First-principles data

Pt3TeSe4S (space group Cm) | vdW-DF-C09 (remark: doubtful: it includes the strain energy of another functional's geometry) | ΔEf: -0.33 eV/atom
Nb2Ta (space group I4/mmm) | LDA (remark: doubtful: it includes the strain energy of another functional's geometry) | ΔEf: 0.01 eV/atom
Cu6Ag (space group Immm) | PBEsol | ΔEf: 0.05 eV/atom
Ta2S (space group P4/nmm), sheet, 1 layer | HSE06+D3(BJ) (remark: doubtful: it includes the strain energy of another functional's geometry) | ΔEf: -0.58 eV/atom
CoCrV2 (space group P4/mmm) | PET-OMat-S (machine-learned potential) | ΔEf: -0.11 eV/atom
Zr3SiGe2 (space group C2/c) | PET-OMAD-S (machine-learned potential) | ΔEf: -0.94 eV/atom
HfCuKS3 (space group Cmcm) | PBEsol | ΔEf: -1.33 eV/atom
ZnPd2Ta (space group P4/mmm) | r²SCAN+SOC (remark: doubtful: it includes the strain energy of another functional's geometry) | ΔEf: -0.44 eV/atom